First-principles data

amorphous In-Ga-Zn oxide (In:Ga:Zn = 3:1:1), O atom (bonded to 2 In and 1 Ga; 2.95 Å from the defect) at an O vacancy (charge +2; the missing O was bonded to 3 In and 1 Ga; nearest metals Ga at 2.1 Å, In at 2.5 Å, In at 2.5 Å, In at 2.7 Å and In at 3.3 Å) / HSE06 on r2SCAN geometries (remark: such values missed their lab check; a learned potential made the glass) / quadrupole coupling C_Q of ¹⁷O: 7.00 MHz
ordered Hf0.5Zr0.5O2 in Pc, H-vacancy pair (H(i)–Vac(O)), +1 charge state, polar o-phase, Hf and Zr ordered on alternate (001) planes, O site with O–Hf = 2.04–2.14 Å (×2) and O–Zr = 2.17 Å (×1) / r2SCAN (remark: such values missed their lab check, which had only other elements; the H fills the vacancy) / initial-state Zr 3d binding-energy shift from the perfect crystal (one atom 2.3 Å from the defect's centre): 0.21 eV / initial-state Zr 3d binding-energy shift from the perfect crystal (one atom 3.2 Å from the defect's centre): 0.11 eV
the reaction cyclo[CH(SiCl2)CHCHCHCH]* → cyclo[CH(SiCl)CHCHCHCH]* + Cl* on Ni/Si-terminated NiSi(111) / RPBE//rev-vdW-DF2 (remark: not checked against measurements) / reaction energy (each species adsorbed separately): -0.38 eV
surface-bound OH on the (111) facet of iridium, surface cell area 1.03 nm² / RPBE//rev-vdW-DF2 (remark: at best metastable in rev-vdW-DF2; lies above a mixture of thinner and denser layers in rev-vdW-DF2) / mean formation energy per adsorbate (3.9 per nm², against H2O(g) and H2(g)): 0.48 eV / mean formation energy per adsorbate (9.7 per nm², against H2O(g) and H2(g)): 0.46 eV
bare Ru(0001) surface, trichloro(cyclopentadienyl)hafnium adsorbed on a full inhibitor layer of (dimethylamino)trimethylsilane (bound by SiMe3(NMe2) → SiC5H14N* + ½ H2; 1.9 per nm²), less one molecule per cell,, 1.57 nm² supercell / r2SCAN+rVV10 / shortest distance from the molecule's Cl to the surface's Ru: 2.44 Å / shortest distance from the molecule's Hf to the surface's Ru: 2.59 Å / height of the precursor's Hf above the undisturbed layer's top heavy atom: -2.2 Å / net Bader charge of the adsorbed molecule: -0.41 e
interstitially incorporated Cu in amorphous ZnSnO3, charge state q = +1, arithmetic mean over cells / HSE06 on r2SCAN geometries (remark: not checked against measurements; a learned potential made the glass) / barrier to migrate 10 Å from its lowest site: 1.53 eV
NiCl2(10-14), reaction Ni(hfac)* + Cl* → Ni vacancy + NiCl(hfac)(g) at a top Ni atom (originally bonded to 5 Cl), 1.44 nm² surface cell / RPBE//r2SCAN+rVV10 (remark: not checked against measurements) / desorption energy of the etch product: 0.38 eV
GaN (gallium(III) nitride), Ga-site Fe, neutral defect with 5 unpaired electrons, concentration 1 × 10²⁰ cm⁻³, directionally averaged / HSE06 (partly with r2SCAN force constants) + T-matrix and Boltzmann transport (remark: the same calculation in r2SCAN missed its lab check; leaves out scattering by the defect's spin or reorientation) / reduction of the lattice thermal conductivity at 300 K: 8.2 % / added thermal resistivity at 300 K: 0.38 m K/kW
orthorhombic antipolar Hf0.5Zr0.5O2 (space group No. 61, Pbca) containing gadolinium on 6.25% and tantalum on 6.25% of its cation sites, fully relaxed, single Hf14Zr14Gd2Ta2O64 SQS / PBEsol (remark: not checked against measurements) / energy relative to the polar Pca21 phase: -14.1 meV per formula unit
wurtzite Al0.67Sc0.33N with Si on 2.08% of the cation sites and C on 2.08% of the anion sites, fully relaxed, single Al31Sc16SiCN47 SQS / r2SCAN+rVV10 / effective coordination number of Al: 4.0 / mean bond length of Al: 1.907 Å / effective coordination number of Sc: 4.0 / mean bond length of Sc: 2.079 Å / effective coordination number of Si: 4.0 / mean bond length of Si: 1.798 Å
bare W(110) as against amorphous SiO2 with 4.1 × 10¹⁴ OH/cm², initial uptake of tricarbonyl(trimethylenemethane)ruthenium after the inhibitor 3-hexyne (100 Pa; a full layer wherever it stays), precursor pressure at the surface 10 Pa / transition-state theory on optB88-vdW//r2SCAN+rVV10 (no better than guessing on published processes) (remark: r2SCAN+rVV10 missed its lab check on sticking probabilities; first steps on ideal surfaces, not a film's selectivity; one patch of a glass that a learned potential made; the limits are for a further step that takes 1 s or no time; the reference surface relaxed to a lower form; the slab has a lower form; this approach missed its lab check on selectivity; uptake on W(110) is rough) / lower limit of log10 of the uptake rate on W(110) over that on SiO2 (250 °C): -22.4 / lower limit of log10 of the uptake rate on W(110) over that on SiO2 (350 °C): -19.1 / upper limit of log10 of the uptake rate on W(110) over that on SiO2 (250 °C): -20.2 / upper limit of log10 of the uptake rate on W(110) over that on SiO2 (350 °C): -15.1
gas-phase dissociative electron attachment e⁻ + BMe2F → BMe2 + F⁻ / CCSD(T)//ωB97X-D3(BJ) (remark: not checked against measurements) / thermochemical threshold energy at 0 K: 3.96 eV
wz-AlN:Zn,Si with 16.7% Zn and 16.7% Si as percentages of all cation sites, fully relaxed, single Al32Zn8Si8N48 SQS / r2SCAN+rVV10 / effective coordination number of N: 3.7 / mean bond length of N: 1.867 Å
bare Cu(111), tetrakis(dimethylamido)hafnium adsorbed on a full inhibitor layer of pyridine (bound by pyridine → C5H4N* + ½ H2; 4.7 per nm²), less one molecule per cell,, 1.48 nm² cell / transition-state theory on optB88-vdW//r2SCAN+rVV10 (remark: not checked against measurements; with estimated vibrations) / Arrhenius activation energy of molecular desorption (250 °C): 1.06 eV / log10 of the rate constant of molecular desorption in s⁻¹ (150 °C): 6.5 / log10 of the rate constant of molecular desorption in s⁻¹ (250 °C): 8.9 / log10 of the rate constant of molecular desorption in s⁻¹ (350 °C): 10.5
a-Al2O3 (7.2 OH/nm²), reaction CF3C2H4SH → C3H4F3S* + H* (by S-H scission), 1.11 nm² supercell / HSE06-D3(BJ)//r2SCAN+rVV10 (remark: r2SCAN+rVV10 missed its lab check on barriers; a lower path may exist; one patch of a glass that a learned potential made; the slab has a lower form) / activation barrier (from the adsorbed state): 0.88 eV / transition-state energy (relative to the separated reactants): -0.10 eV
F at an interstitial site in amorphous In-Ga-Zn oxide (In:Ga:Zn = 1:4:1 at. ratio), site of a twofold-coordinated fluoride anion at charge -1, F–Ga and F–In distances of 1.91 and 2.20 Å respectively, Fermi energy at the conduction band edge, with respect to ½F2 / HSE06 (remark: a learned potential made the glass; not checked against measurements; one site in one model) / formation energy (charge -1): -2.86 eV
WSSe/WSe2 van der Waals bilayer (AbA CbC, upper layer ordered S-W-Se from the interface), atomic planes listed from the bottom, A/B/C for anions, layers strained to share one in-plane unit cell / optB86b-vdW (remark: not checked against measurements) / valence band maximum relative to the vacuum above: -4.597 eV / conduction band minimum relative to the vacuum above: -3.629 eV
In2O3 in the amorphous phase, O atom (of a hydroxyl; neighbours In at 2.19 Å (which has 5 O), In at 2.25 Å (5 O), In at 2.54 Å (6 O); H at 0.978 Å; 0.98 Å from the defect) at interstitial H (charge +1; as a hydroxyl; nearest metals In at 2.6 Å, In at 2.6 Å, In at 2.6 Å, In at 3.1 Å and In at 3.5 Å) / r2SCAN with a full core hole (remark: such values missed their lab check; a learned potential made the glass) / shift of the onset of the O K-edge absorption (relative to the same atom without the defect): 2.26 eV / shift of the centroid of the O K-edge absorption (relative to the same atom without the defect): 0.83 eV
the reactant complex of the gas-phase ligand exchange MoO2I2 + SiH3N(CH3)2 → MoO2(N(CH3)2)I + SiH3I, singlet / r2SCAN-D4//ωB97X-D3(BJ) (remark: not checked against measurements) / enthalpy at 298 K relative to the separated reactants: -37.0 kJ/mol
TiSi2 (titanium disilicide) in Fddd, freestanding (001) thin film (t = 1.07 nm), axes a, b, c in increasing length, film of 5 atomic layers with an ordered O adsorbate layer of 5.1 atoms per nm² on top, conduction along [1-10] at 300 K / PBEsol on rescaled r2SCAN geometries (remark: not checked against measurements) / ballistic conductance per width: 5.37 G₀/nm / ballistic conductance per cross-sectional area: 0.392 ×10¹⁵ S/m² / ratio to the bulk's ballistic conductance per area: 0.628 / ratio to the bulk's conductivity (at the same constant relaxation time): 0.321
TiAl3 (titanium trialuminide) in I4/mmm, Ti-site Si, rich conditions defined by equilibrium with the elemental solids or by vacancy formation energies falling to zero, other intermetallic or compound phases disregarded / optB86b-vdW on r2SCAN geometries (remark: not checked against measurements) / solution energy (Ti-rich, Si from bulk Si): 2.81 eV / solution energy (Al-rich, Si from bulk Si): 1.21 eV
intermediate species in the vapor-phase ligand exchange of MoBr4 with BH3 producing MoHBr3 and BH2Br, triplet state, old and new bonds both present / ωB97X-D3(BJ) (ωB97X-V for some structures) / entropy at 298 K and 1 bar relative to the separated reactants: -139.3 J/(mol K)
layer of adsorbed NO on β-Mo2N(001) with mixed Mo/N termination, surface cell area 1.08 nm² / rev-vdW-DF2 (remark: not checked against measurements; the surface itself rearranges; lies above a mixture of thinner and denser layers in rev-vdW-DF2) / mean adsorption energy per adsorbate (negative if bound) (13.0 per nm²): -2.41 eV
gas-phase dissociative ionization e⁻ + P(NMe2)3 → P(NMe2)2 + NMe2⁺ + 2 e⁻ / ωB97M-V//ωB97X-D3(BJ) (remark: not checked against measurements; a ground state's spin is unsure; the ion is taken intact, though it has a lower isomer) / thermochemical threshold energy at 0 K: 11.79 eV